At the LAK level, h-WO₃ (#191) (remark: doubtful: it includes the strain energy of another functional's geometry) shows a relative energy E_rel (reference: Im3̄ structure) of 8.96 meV per atom.